Calculated properties

With r2SCAN, we obtain for a Ga atom (bonded to 5 O; 3.75 Å from the defect) at an O vacancy (charge +2; the missing O was bonded to 3 In; nearest metals In at 1.9 Å, In at 2.3 Å, In at 2.3 Å, Ga at 3.0 Å and Ga at 3.5 Å) in amorphous InGaZnO₄ cooled from the melt at 3 K/ps (remark: not checked against measurements; a learned potential made the glass; without the cell's charged background, about 0.2 eV higher per unit of positive charge; with the core hole its sign may differ) a ΔE_B(Ga 1s, initial state) with respect to the pristine-film Ga average of 0.23 eV and an initial-state gallium 1s core-electron binding energy minus that of the same atom without the defect of 0.17 eV.